- Ag2CdSnSTe3 [Cc]: r2SCAN meta-GGA energy relative to the Cm ordering with 67% unlike pairs 0.890 meV/atom